With DFT-HSE06, we obtain for oxygen-site carbon paired with gallium-site tin in monoclinic Ga<sub>2</sub>O<sub>3</sub> (charge 0, spin 1/2, on the Ga site with 6 O at a mean 2.00 Å and the O site with 3 Ga at a mean 1.87 Å, about Cs symmetry, nucleus: C with 2 Ga at 1.87 Å and 1 Sn at 2.01 Å, part of the defect and with the most spin) (remark: this charge is never the stable one) a principal ¹³C hyperfine coupling constant of smallest magnitude of 13.1 MHz, a ¹³C hyperfine tensor eigenvalue with the second-largest absolute value of 14.3 MHz, a largest-magnitude principal value of the ¹³C hyperfine tensor of 226 MHz and a core-polarization correction to the ¹³C Fermi-contact hyperfine coupling of -82.5 MHz.
With binary-encounter-Bethe (BEB) theory on G0W0 levels//ωB97X-D3(BJ), we obtain for gaseous AlMe(SH) (name: methyl(sulfanyl)aluminium) (remark: not checked against measurements) an electron ionization (EI) cross-section peak energy of 58 eV.
Calculations on MoSe<sub>2</sub> (2H polytype, P63/mmc) containing 3.2×10²⁰ Br atoms per cm³ on 1% of its Se lattice sites (layered bulk, neutral dopants in a periodic supercell, undoped r2SCAN+rVV10 lattice parameters, without SOC) with r2SCAN on r2SCAN+rVV10 geometries (remark: the same calculation in HSE06 missed its lab check; the mass is rough, as the band is strongly mixed; the sampled k-points may miss some valleys) yield an electron conductivity effective mass of 0.631 m0 and an unscreened plasma frequency of 0.840 eV.
With DFT-HSE06, we obtain for interstitial Fe in monoclinic HfO2 (space group P21/c) (in its lowest form at each charge) (remark: the supercell may bias an open shell's anisotropy; not checked against measurements) a defect level E(+2/+1) − E<sub>v</sub>, hydrostatic strain with ΔV/V₀ = -1.5% of 3.452 eV, a defect level E(+2/+1) − E<sub>v</sub>, hydrostatic strain with ΔV/V₀ = +1.5% of 3.471 eV, a defect level E(+2/+1) − E<sub>v</sub>, (001) biaxial strain of -2% of 3.484 eV, a defect level E(+2/+1) − E<sub>v</sub>, (001) biaxial strain of +2% of 3.489 eV, an ε(+2/+1) − E<sub>VBM</sub> under [100] uniaxial stress at -1% strain of 3.495 eV and an ε(+2/+1) − E<sub>VBM</sub> under [100] uniaxial stress at +1% strain of 3.413 eV.
With a collision-limit estimate on CCSD(T)//PBE0-D3(BJ), we obtain for the gas-phase reaction Ni(CO)3(CNMe) → Ni(CO)3 + CNMe (CNMe: methyl isocyanide) (remark: not checked against measurements) an upper bound on log10(k∞/s⁻¹) at 200 °C of 2.0.
With RPBE//rev-vdW-DF2, we obtain for SiI4 adsorbed on Si-terminated HfSi(210) (axes b < c < a) (remark: the same calculation in rev-vdW-DF2 missed its lab check; an adsorbate has partly split; a pose with a barely broken bond is lower; some starts fell apart, so it may be short-lived) an adsorption energy (negative values indicate binding) of -1.34 eV and a formation energy relative to HI(g), SiH<sub>4</sub>(g) and H<sub>2</sub>(g) of -3.66 eV.
With RPBE on rescaled r2SCAN geometries, we obtain for the Ge-O pair (Ge on Cu's site and interstitial O) in Cu (space group Fm-3m) (108-site supercell, 3.23 Å apart, sharing 3 host neighbours, O beside 6 Cu) (remark: not checked against measurements; may not be converged with the k-mesh) a pair binding energy (positive when binding is favorable) of 0.017 eV.
Calculations on an O atom (of a hydroxyl; neighbours Zn at 1.94 Å (which has 4 O), In at 2.13 Å (3 O); H at 0.979 Å; 0.98 Å from the defect) at interstitial H (charge -1; as a hydroxyl; nearest metals Zn at 2.6 Å, In at 2.7 Å, Ga at 2.8 Å, Zn at 2.8 Å and In at 2.8 Å) in amorphous InGaZnO_x (In/Ga/Zn molar ratio 5/1/6) with r2SCAN ΔSCF (remark: a learned potential made the glass; it may ionize in a larger cell; metals trap two of the electrons, and in HSE06 such forms are almost never as stable as charge +1; without the cell's charged background, about 0.2 eV higher per unit of positive charge) yield a core-electron binding energy shift ΔCEBE of O 1s from the O mean in the defect-free film of 0.75 eV.